rev-vdW-DF2 run on reaction of adsorbed cyclo[C(O)CCH2CHCHCCHCH] with adsorbed O to adsorbed cyclo[C(O)CCHCHCHCCHCH] and OH on Rh(100) (remark: this method missed its lab check) finished: activation barrier from reactants adsorbed at infinite separation = 0.98 eV
optB88-vdW//rev-vdW-DF2 run on the reaction CHC(O)O* + O* → CC(O)O* + OH* on Ir(100) (remark: the same calculation in rev-vdW-DF2 missed its lab check) finished: activation barrier from reactants adsorbed at infinite separation = 0.79 eV
rev-vdW-DF2 run on reaction Ru(EtCp)(dmpd)* + O* → Ru(cyclo[C(CH2CH3)CCHCHCH])(dmpd)* + OH* on Ru(10-15) precovered with 5.9 O per nm², 1.69 nm² cell, dmpd: 2,4-dimethylpentadienyl (remark: this method missed its lab check on clean surfaces' barriers; the layer rearranges into a higher form than its reference, and a lower one may exist; the barrier may be far too high, as the path may not begin at the reactant's lowest pose; the search may have missed a lower arrangement of the layer) finished: activation barrier from reactants adsorbed at infinite separation = 1.68 eV
RPBE//rev-vdW-DF2 run on CH3OH* + F* → CH3O* + HF* on Mo(321) (10.8 F/nm² precoverage), 1.11 nm² cell finished: activation barrier from reactants adsorbed at infinite separation = 0.36 eV, E_a of the reverse step, with the products adsorbed apart as the reference = 0.47 eV
optB88-vdW//rev-vdW-DF2 run on reaction MoO2Br2* + H* → MoO2Br* + HBr* on Si-terminated tetragonal MoSi2(112) precovered with 7.3 H per nm², 1.24 nm² cell (remark: the same calculation in rev-vdW-DF2 missed its lab check on clean surfaces' barriers; the surface itself rearranges; the layer rearranges into a higher form than its reference, and a lower one may exist) finished: activation barrier from reactants adsorbed at infinite separation = 1.36 eV
RPBE//rev-vdW-DF2 run on the reaction NH3* + Br* → NH2* + HBr* on Si-terminated HfSi(210) (axes b < c < a) (remark: a lower path, on which other bonds change too, may exist) finished: activation barrier from reactants adsorbed at infinite separation = 2.35 eV
RPBE//rev-vdW-DF2 run on the reaction Zr(CH3)* + H* → Zr* + CH4* on Al-terminated D023-ZrAl3(110) (remark: the saddle is only one stage's, and another may be higher; a lower minimum lies just before the saddle; DFT didn't follow the whole path) finished: activation barrier from reactants adsorbed at infinite separation = 0.55 eV
optB88-vdW//rev-vdW-DF2 run on reaction Al(N(CH3)2)* + H* → Al* + HN(CH3)2* on Al/Cu-terminated θ-CuAl2(101) (remark: the same calculation in rev-vdW-DF2 missed its lab check; the saddle is only one stage's, and another may be higher; DFT didn't follow the whole path) finished: activation barrier from reactants adsorbed at infinite separation = 1.42 eV
RPBE//rev-vdW-DF2 run on CH2CHCH2* + O* -> CH2CCH2* + OH* on Pt (111) finished: activation barrier from reactants adsorbed at infinite separation = 1.64 eV
r2SCAN+rVV10//rev-vdW-DF2 run on the reaction ScCp2Cl* + H* → ScCp2* + HCl* on Al/Sc-terminated Al3Sc(111) precovered with 10.3 H per nm², 2.03 nm² cell (remark: the same calculation in rev-vdW-DF2 missed its lab check on clean surfaces' barriers; the saddle has no imaginary mode on a rigid slab) finished: activation barrier from reactants adsorbed at infinite separation = 2.05 eV
optB88-vdW//rev-vdW-DF2 run on reaction RhCl3* + H* → RhCl2* + HCl* on Si-terminated MnP-type RhSi(011) (axes b < a < c) precovered with 15.2 H per nm², 1.58 nm² cell (remark: the same calculation in rev-vdW-DF2 missed its lab check on clean surfaces' barriers; an adsorbed state may be short-lived; the barrier may be too low, as DFT didn't follow the whole path; a lower path may have been missed) finished: activation barrier from reactants adsorbed at infinite separation = 1.27 eV
r2SCAN+rVV10//rev-vdW-DF2 run on reaction Al(CH3CH(CH2)CH3)2* + Ni(tmeda)Cl2* → Al(CH3CH(CH2)CH3)2Cl* + Ni(tmeda)Cl* on Al-terminated Ni2Al3(10-11), tmeda: tetramethylethylenediamine (remark: the same calculation in rev-vdW-DF2 missed its lab check; only an estimate, as no saddle converged) finished: activation barrier from reactants adsorbed at infinite separation = 1.10 eV